ωB97M-V/SMD//B3LYP-D4 predicts that the third transition state in the aqueous cleavage of the B-O bond of B(OH)2-OH by H2O2 (keeping its O-O bond) (3 further explicit waters, etchant at 1 mol/L, associative path; at this point: B-O breaks) has a bond order (Wiberg) of the B–O linkage to the departing fragment of 0.30, an IAO charge on the central B atom of 0.92 e and an IAO charge on the leaving O of -0.69 e.